Calculated properties

Task: estimate the rev-vdW-DF2//r²SCAN+rVV10 result for InCl3 on clean Si(100)-p(2×2) with buckled dimers (coverage 0.85 per nm², reacted: split into In (on Si) and 3 × Cl (on Si), 3 In-Cl bonds opened) (remark: the same calculation in r2SCAN+rVV10 missed its lab check; counts from the monomer, though the vapour can be largely dimers; other products may be lower).
Answer: energy of reactive adsorption from the gas phase, negative for exothermic adsorption -4.56 eV

Q: What does r²SCAN+rVV10 give for SiMe3(NEt2) adsorbed on amorphous SiO2 with 4.1 OH per nm² (coverage 0.69 per nm², reacted: SiC7H20N (with H from the surface, unbound)) (remark: this method missed its lab check; one small patch, and a learned potential made the glass; the surface is metastable, as it has a lower form; other products may be lower)?
A: The energy of reactive adsorption from the gas phase, negative for exothermic adsorption is -1.08 eV.